Calculated properties

crystal & space group & case & measured & method & remark & result \\
\hline
monoclinic SrMg8Zn4 & #12 & neutral Zn vacancy, 26-site supercell, all Δμ = 0 relative to the elemental phases & - & PET-OMat-S (machine-learned potential) & - & energy of formation 0.9 eV \\
orthorhombic CuMoO4 & #63 & neutral Mo vacancy, 36-site supercell, all Δμ = 0 relative to the elemental phases & - & PBEsol & doubtful: the cell isn't fully relaxed & energy of formation 9.4 eV \\
La2Sn2O7 & Fd-3m & Si substituting for Sn, 1 in 8 & undoped La2Sn2O7 (pyrochlore, Fd-3m): band gap 4.3 eV & evGW@r2SCAN & - & calculated widest gap in the density of states around EF 5.291 eV; calculated energy of the lowest unoccupied state relative to the highest occupied state 5.291 eV \\
rhombohedral LuHCl & #166 & isolated sheet, 1 monolayer & - & r2SCAN+rVV10+SOC & doubtful & work function 3.1 eV \\
monoclinic In4GaAl3P8 & #6 & - & - & HSE06 & - & calculated widest gap in the density of states around EF 1.907 eV; calculated energy of the lowest unoccupied state relative to the highest occupied state 1.907 eV \\
monoclinic TaTe4 & #15 & Mg at the Ta position, 1 of 6 replaced & - & r2SCAN & doubtful & substitution energy 0.2 eV \\
monoclinic Fe3Pt4Ni2 & #12 & - & - & r2SCAN & - & net spin moment 1.4 μB per atom \\
NbMoCo4 & P-6m2 & neutral Nb vacancy, 36-atom cell & - & r2SCAN & - & mean outward displacement of first-shell atoms from the defect site -0.049 Å; largest host-atom relaxation distance 0.158 Å \\
tetragonal Zr4MoIn3 & #123 & neutral native Mo interstitial, 32-site supercell, all Δμ = 0 relative to the elemental phases & - & PET-OMat-S (machine-learned potential) & - & energy of formation 2.9 eV \\
Ba2SiS4 & P21/m & neutral S-on-Si antisite, 28-atom cell & - & r2SCAN & - & mean outward displacement of first-shell atoms from the defect site 0.126 Å; largest host-atom relaxation distance 0.548 Å \\
tetragonal ordered PbS0.2Se0.8 & #87 & (110) surface plane, slab thickness = 13.6 Å & - & r2SCAN & - & conduction band minimum below the vacuum level 3.5 eV \\
monoclinic Ba2Ti6O13 & #12 & Lu at the Ti position (site 3 of 3), 1 of 12 replaced & - & r2SCAN & - & cell parameter a 15.27 Å; unit-cell parameter b 3.959 Å; cell parameter along the c axis 9.137 Å; mean dopant-site bond length (CN = 6) 2.172 Å; volumetric strain based on volume per atom 2.555 % \\